Compound & Symmetry & Method & Result \\
\hline
In₄AuS₃ & Pmmn & r2SCAN+rVV10 & mean Bader charge (Au) -0.84 e; mean Bader charge (In) 0.97 e; mean Bader charge (S) -1.01 e \\
Ni₂Sr₂AsP & P-6m2 & r2SCAN meta-GGA & mean Bader charge (Sr) 1.39 e; mean Bader charge (Ni) -0.28 e; mean Bader charge (As) -1.03 e; mean Bader charge (P) -1.20 e \\
Mn₄HfSc & F-43m & r2SCAN meta-GGA & mean Bader charge (Sc) 1.46 e; mean Bader charge (Hf) 1.10 e; mean Bader charge (Mn) -0.64 e \\
GaCu₂Y₂ & C2/c & r2SCAN meta-GGA & mean Bader charge (Y) 1.56 e; mean Bader charge (Cu) -1.06 e; mean Bader charge (Ga) -0.99 e \\
Tl2NiPtO6 & C2/m & r2SCAN+U & mean Bader charge (Tl) 1.56 e; mean Bader charge (Ni) 1.38 e; mean Bader charge (Pt) 1.65 e; mean Bader charge (O) -1.02 e \\
rock-salt YBi & Fm-3m & r2SCAN+rVV10 & mean Bader charge (Y) 1.71 e; mean Bader charge (Bi) -1.71 e \\
Ga₃Ir₄Zr & P4/mmm & r2SCAN meta-GGA & mean Bader charge (Zr) 1.82 e; mean Bader charge (Ir) -1.01 e; mean Bader charge (Ga) 0.74 e \\
ScCu₃S₃ & R-3 & r2SCAN meta-GGA & mean Bader charge (Cu) 0.50 e; mean Bader charge (Sc) 1.80 e; mean Bader charge (S) -1.10 e \\
NiGeO₃ & R-3 & r2SCAN+U & mean Bader charge (Ni) 1.36 e; mean Bader charge (Ge) 2.52 e; mean Bader charge (O) -1.29 e \\
AlGa₄Ca & P6/mmm & r2SCAN meta-GGA & mean Bader charge (Ca) 1.34 e; mean Bader charge (Ga) -0.48 e; mean Bader charge (Al) 0.57 e \\
AlCoY₃ & C2/m & r2SCAN meta-GGA & mean Bader charge (Y) 1.29 e; mean Bader charge (Co) -2.04 e; mean Bader charge (Al) -1.83 e \\
Hf2V3Si4 & P21/c & r2SCAN meta-GGA & mean Bader charge (Hf) 1.45 e; mean Bader charge (V) 0.82 e; mean Bader charge (Si) -1.34 e \\
SnFe₄V & F-43m & r2SCAN meta-GGA & mean Bader charge (V) 0.89 e; mean Bader charge (Fe) -0.17 e; mean Bader charge (Sn) -0.20 e \\
InAu₃Mg₄Sr₂ & P-4m2 & r2SCAN meta-GGA & mean Bader charge (Sr) 1.39 e; mean Bader charge (Mg) 1.41 e; mean Bader charge (Au) -2.41 e; mean Bader charge (In) -1.20 e \\
Ba2Pt3RhO12 & R-3m & r2SCAN meta-GGA & mean Bader charge (Ba) 1.71 e; mean Bader charge (Pt) 1.86 e; mean Bader charge (Rh) 1.83 e; mean Bader charge (O) -0.90 e \\
RuCa₆N₅ & Cmcm & r2SCAN meta-GGA & mean Bader charge (Ca) 1.42 e; mean Bader charge (Ru) 0.39 e; mean Bader charge (N) -1.78 e \\
ZnPdNiSc & F-43m & r2SCAN meta-GGA & mean Bader charge (Sc) 1.59 e; mean Bader charge (Ni) -0.62 e; mean Bader charge (Pd) -1.04 e; mean Bader charge (Zn) 0.08 e \\
CsNbOBr4 & C2 & r2SCAN+rVV10 & mean Bader charge (Cs) 0.84 e; mean Bader charge (Nb) 2.42 e; mean Bader charge (O) -1.03 e; mean Bader charge (Br) -0.56 e \\
HfUCs₂S₆ & R-3m & r2SCAN+rVV10 & mean Bader charge (Cs) 0.83 e; mean Bader charge (U) 2.17 e; mean Bader charge (Hf) 2.22 e; mean Bader charge (S) -1.01 e \\
Al₃CoMg₃Ge₂ & P-62m & r2SCAN meta-GGA & mean Bader charge (Mg) 1.60 e; mean Bader charge (Co) -3.84 e; mean Bader charge (Al) 1.29 e; mean Bader charge (Ge) -2.41 e \\
YMgAu2 & P4/mmm & r2SCAN meta-GGA & mean Bader charge (Y) 1.75 e; mean Bader charge (Mg) 1.58 e; mean Bader charge (Au) -1.66 e \\
NbMn3Pd12 & P4/mmm & r2SCAN meta-GGA & mean Bader charge (Nb) 1.55 e; mean Bader charge (Mn) 0.95 e; mean Bader charge (Pd) -0.37 e \\
Hf2Rh2SbAs & Pm & r2SCAN meta-GGA & mean Bader charge (Hf) 1.74 e; mean Bader charge (Rh) -1.24 e; mean Bader charge (Sb) -0.32 e; mean Bader charge (As) -0.68 e \\
Cu₂Ir₃Mg₃B & P-62m & r2SCAN meta-GGA & mean Bader charge (Mg) 1.62 e; mean Bader charge (Ir) -1.23 e; mean Bader charge (Cu) -0.64 e; mean Bader charge (B) 0.12 e \\